We ran r²SCAN on Sc$_{3}$NbMn$_{8}$ in No. 1 and found that its stiffness matrix element C$_{24}$ is -2.6 GPa, its stiffness matrix element C$_{25}$ is 4.6 GPa, its stiffness matrix element C$_{26}$ is 4.2 GPa, its stiffness matrix element C$_{34}$ is 3.0 GPa, its stiffness matrix element C$_{35}$ is 0.9 GPa and its stiffness matrix element C$_{36}$ is 2.7 GPa.
When MgMn$_{2}$Ga$_{2}$ in No. 127 is calculated with r²SCAN, the 3d-projected local density of states at the Fermi level per eV per manganese atom is 0.27, the 4s-projected local density of states at the Fermi level per eV per gallium atom is 0.037 and the 4p-projected local density of states at the Fermi level per eV per gallium atom is 0.16.